{"formula": "HfCu2Zn", "sg": "P63/mmc", "xc": "r2SCAN", "average interband dielectric loss factor ε″ over the 800–2500 nm band": 26}
{"formula": "TaNbSi4", "sg": "C2/m", "xc": "r2SCAN", "average interband dielectric loss factor ε″ over the 800–2500 nm band": 16}
{"formula": "WMo2Ru5", "sg": "Fmm2", "xc": "r2SCAN", "average interband dielectric loss factor ε″ over the 800–2500 nm band": 68}
{"formula": "Pd2Pt5Cu", "sg": "I4/mmm", "xc": "r2SCAN", "average interband dielectric loss factor ε″ over the 800–2500 nm band": 73}
{"formula": "Zr4SiAs", "sg": "P4/mcc", "xc": "r2SCAN", "average interband dielectric loss factor ε″ over the 800–2500 nm band": 34}
{"formula": "Ba2PtCu3Sb4", "sg": "P-4m2", "xc": "r2SCAN", "average interband dielectric loss factor ε″ over the 800–2500 nm band": 27}
{"formula": "SrPd3Au9", "sg": "C2/m", "xc": "r2SCAN", "average interband dielectric loss factor ε″ over the 800–2500 nm band": 35}
{"formula": "RhPt6Cu5", "sg": "Immm", "xc": "r2SCAN", "average interband dielectric loss factor ε″ over the 800–2500 nm band": 80}